Calculated properties

Task: estimate the rev-vdW-DF2 result for SnBr2 (space group Pnma).
Answer: CBM effective mass 0.53 m_0

Task: estimate the SCAN+rVV10 result for K2LaYO4 (space group P2/m).
Answer: formation enthalpy -3.05 eV/atom

Task: estimate the r2SCAN result for Tm2O2Se (space group P-3m1).
Answer: magnetization M 0.79 μB/atom

Q: What does r²SCAN+D3(BJ) give for ordered TiS1.5Te0.5 (space group P3m1)?
A: The elastic constant C33 is 44.90 GPa, the elastic constant C44 is 12.92 GPa and the polycrystalline Poisson's ratio ν (Hill average) is 0.227.

Task: estimate the rev-vdW-DF2 result for Se2S (space group P1) (-3.6% biaxial strain in the (001) plane, other dimensions held).
Answer: m_h* (harmonic average over directions) 0.525 m_0, E_strain 6.766 meV atom⁻¹ and mean in-plane stress (negative in compression) -1.062 GPa

Task: estimate the r2SCAN result for Sc4RuCu2Zn (space group R-3m) (on the lattice of Sc4RuPd2Zn).
Answer: electronic DOS in a window of about ±0.2 eV centered on the Fermi energy 0.642 states/eV per atom

Q: What does PBEsol give for B3P2As (space group Pmm2)?
A: The lowest Γ-point phonon frequency excluding acoustic modes (imaginary reported as negative) is 145.4 1/cm.

Q: What does PBEsol give for C5Ge4Si7 (space group Pm)?
A: The electronic DOS in a window of about ±0.4 eV centered on the Fermi energy is 0.264 states/eV per atom.

Task: estimate the WC result for FePtPdNi (space group P2/m).
Answer: magnetization M 1.09 μB/atom

Task: estimate the HSE06 result for Pb3SnSeTe2S (space group Pmm2) ((001) in-plane biaxial strain of +0.8%).
Answer: computed energy gap 0.49 eV

Q: What does MGGAC give for WV3S2Se6 (space group P3m1) (keeping the WMo3S2Se6 lattice)?
A: The electronic DOS in a window of about ±0.4 eV centered on the Fermi energy is 0.216 states/eV per atom, the spin polarization P close to the Fermi level is -3.35 % and the largest local spin magnetic moment μ_spin is 1.143 Bohr magnetons.

Q: What does r2SCAN give for Ta8Pb (space group I4/mmm)?
A: The V/N is 18.7 Å^3/atom.

Q: What does r²SCAN+SOC give for Cu2SnTe3 (space group Imm2) (+1.5% biaxial strain in the (010) plane, other dimensions held)?
A: The electronic DOS in a window of about ±0.2 eV centered on the Fermi energy is 0.106 states/eV per atom, the E_strain is 4.657 meV atom⁻¹ and the mean in-plane stress (negative in compression) is 1.654 GPa.

Task: estimate the PET-OMat-S (machine-learned potential) result for Ti3Ta2AlC2 (space group P3m1).
Answer: B_0 148 GPa

Task: estimate the r²SCAN+D3(BJ)-ATM+SOC result for AuInF5 (space group P4/n) (remark: doubtful: it includes the strain energy of another functional's geometry).
Answer: formation enthalpy -1.77 eV/atom

Task: estimate the HSE06+D3(BJ) result for HfZr2S3Se3 (space group Cm) ((001) in-plane biaxial strain of +0.8%).
Answer: computed minimum vertical band gap 1.650 eV